Simulation summary

With r2SCAN+rVV10, we obtain for a zero-bias MIM junction of FE Hf0.5Zr0.5O2(001) (Pca2_1) with Mo(110) on both sides (8 cation planes thick, ordered alloy, bcc Mo strained to fit the film, abrupt single-domain model, polarization counted from cubic fluorite, polarized from bottom to top, with one O vacancy between cation planes 5 and 6 from the bottom, on a site that is threefold in the bulk, one per 79 Å², neutral cell, planes counted from the interface that the polarization points away from) (remark: not checked against measurements; the defect is spread over several sites) a defect-induced band shift relative to the Fermi level in cation plane 1 of -0.14 eV, a defect-induced band shift relative to the Fermi level in cation plane 2 of -0.37 eV, a defect-induced band shift relative to the Fermi level in cation plane 3 of -0.56 eV, a defect-induced band shift relative to the Fermi level in cation plane 4 of -0.72 eV, a defect-induced band shift relative to the Fermi level in cation plane 5 of -0.74 eV and a defect-induced band shift relative to the Fermi level in cation plane 6 of -0.71 eV.
With r2SCAN+rVV10, we obtain for a shorted capacitor of polar (Pca21) HfO2 (111) between Ru(0001) electrodes (6 cation planes thick, hcp Ru strained to fit the film, abrupt single-domain model, polarization counted from cubic fluorite, polarized from bottom to top, with one O vacancy in the outermost layer at the bottom interface, one per 45 Å², neutral cell, planes counted from the interface that the polarization points away from) (remark: not checked against measurements) a defect-induced band shift relative to the Fermi level in cation plane 1 of -0.04 eV, a defect-induced band shift relative to the Fermi level in cation plane 2 of -0.14 eV, a defect-induced band shift relative to the Fermi level in cation plane 3 of -0.10 eV, a defect-induced band shift relative to the Fermi level in cation plane 4 of -0.07 eV, a defect-induced band shift relative to the Fermi level in cation plane 5 of -0.03 eV and a defect-induced band shift relative to the Fermi level in cation plane 6 of -0.01 eV.